First-principles data

formula; case; method; remark; shortest center-to-ligand B-Cl distance [Å]; longest B–Cl distance from the central atom to a ligand [Å]; B–O distance [Å]; Cl–B–Cl interatomic angle [degrees]; angle subtended at B by Cl and O [degrees]
gaseous BCl2(OSiMe3)⁻; doublet, anion of: dichloro(trimethylsiloxy)borane; ωB97X-D3(BJ); the ion is at best metastable; 1.898; 1.913; 1.408; 109; 112